| compound | space group | system | theory | remark | result |
|---|---|---|---|---|---|
| Mg3CdTe4 | P-43m | Ge on Cd's site, an ordered alloy | r2SCAN+rVV10 | - | nearest-neighbour distance d_NN of Ge (neighbour: Te), charge +2 2.63 Å; distance of the Ge atom from the lattice site, charge +2 0.01 Å |
| amorphous indium zinc oxide with an atomic In:Zn ratio of 1:5 | - | O atom (bonded to 4 Zn; 3.84 Å from the defect) at interstitial H (charge -1; as a hydroxyl; nearest metals Zn at 2.5 Å, Zn at 2.5 Å, Zn at 2.6 Å, Zn at 2.7 Å and In at 2.9 Å) | HSE06 on r2SCAN geometries | such values missed their lab check; a learned potential made the glass; it may ionize in a larger cell; metals trap two of the electrons, and in HSE06 such forms are almost never as stable as charge +1; includes a lasting rearrangement of the glass | ¹⁷O C_Q 3.06 MHz |
| clean Al(111) | - | ordered monolayer of the carboxylic acid C13H23F3O2 (R-COOH → RCOO* + ½ H2, R = 12,12,12-trifluorododecyl), grafting density 4.15 molecules/nm², 2 per simulation cell | optB88-vdW on rev-vdW-DF2 geometries | not checked against measurements; a thicker slab binds a little more weakly | reaction energy per molecule relative to the uncoated surface and gas-phase molecules (negative = favorable) -3.33 eV |
| cubic yttrium(III) oxide | - | oxygen–yttrium divacancy, charge -2, spin 1/2, on the Y site with 6 O at a mean 2.28 Å, about C1 symmetry, nucleus: Y with 5 O at 2.11 to 2.34 Å, 3.7 Å from the atom with the most spin | HSE06 hybrid DFT | hardly checked against measurements for such a metal; the orbital term is left out, and may be large; the isotropic part lacks core polarization | ⁸⁹Y HFC principal value (smallest in magnitude) -27.5 MHz; intermediate-magnitude principal component of A(⁸⁹Y) -27.8 MHz; ⁸⁹Y HFC principal value (largest in magnitude) -38.8 MHz |
| the reaction CN* → C* + N* on Sc/Si-terminated ScSi(010) (axes c < a < b) | - | - | harmonic transition-state theory on optB88-vdW//rev-vdW-DF2 | the same calculation in rev-vdW-DF2 missed its lab check on barriers; a lower minimum than the products' lies just after the saddle | log10 of the reverse rate constant in s⁻¹ at 300 °C, per site at unit coverages 4.4 |
| gas-phase dissociation InMe2(dmp) → InMe2 + dmp | - | dmp: 3-dimethylaminopropyl | CCSD(T)//ωB97X-D3(BJ) | not checked against measurements | bond dissociation energy at 0 K 3.37 eV |
| substitutional N on the O site in amorphous Ga-Zn-O (Ga:Zn = 5:1) | - | O site originally coordinated by two Ga at 1.81 and 1.92 Å and one Zn at 2.02 Å | r2SCAN meta-GGA | a learned potential made the glass; not checked against measurements, and a related check on crystals missed; one site in one model | (−/+) level relative to the valence band maximum 0.99 eV |
| α-cristobalite SiO2(101) with 4.9 single silanols per nm² | - | band of the antisymmetric Si-O stretch of O bonded to two Si (one mode per cell) at the reacting site before the step O-SiMe3* + Al2Me6 → O-Al2Me5* + SiMe4 (earlier: SiMe3(NMe2) binds at O-H and loses NMe2 as HNMe2), 1.6 nm² cell | rev-vdW-DF2 | not checked against measurements | IR intensity per cell with the field normal to the surface 350 km/mol |
| monoclinic hafnium dioxide | - | C-for-O substitution neighboring a Sc-for-Hf substitution, charge +1, spin 1, on the O site with 3 Hf at a mean 2.08 Å, about C1 symmetry, nucleus: O with 1 C at 1.32 Å, 1 Sc at 2.19 Å and 2 Hf at 2.32 to 2.76 Å, 1.32 Å from the atom with the most spin | PBEsol on HSE06 geometries | the ground state is unsure | a_iso(¹⁷O) -5.22 MHz; ¹⁷O dipolar hyperfine coupling T (A∥ = a_iso + 2T) 10.9 MHz; nuclear quadrupole coupling constant of ¹⁷O -5.54 MHz; net spin within the atom's Voronoi cell 0.273 electrons |
| YCoGe2 | Cmcm | (111)-oriented single crystal, current direction [10-1], completely diffuse boundary scattering at the surfaces | r2SCAN + a Boltzmann size-effect model | not checked against measurements; its bulk resistivity comes from a calculation that missed its lab check | electrical resistivity as a 5 nm thin film at 295 K 26.1 μΩ·cm; electrical resistivity as a 10 nm thin film at 295 K 20.7 μΩ·cm; electrical resistivity as a 20 nm thin film at 295 K 18.0 μΩ·cm |
| the aqueous oxidation of the Cd-Te bond of Cd(OH)(H2O)2-TeH (a cluster model of CdTe) by H2O2 | - | 3 further explicit waters, etchant at 1 mol/L, multistep oxidation | ωB97M-V/C-PCM//B3LYP-D4 | this method missed its lab check; a structure keeps a stray imaginary mode; includes the metal's uptake of water; the metal may hold too few waters | Gibbs energy of the seventh transition state relative to the separated reactants (Cd-O forms and Cd-Te breaks, 25 °C) -156.6 kJ/mol; Gibbs free energy change from the separated reactants to the product complex at 25 °C -171.1 kJ mol⁻¹ |
| an O vacancy near the interface of amorphous Al2O3 on monolayer WSe2 | - | 2.1 Å into the amorphous Al2O3 from interface 2, at a site bonded to 3 Al, Fermi level at the VBM of monolayer WSe2, against O2 molecules | HSE06+D3(BJ) | one site in one model; not checked against measurements | E_f (q = +1) 7.42 eV; E_f (q = 0) 7.02 eV |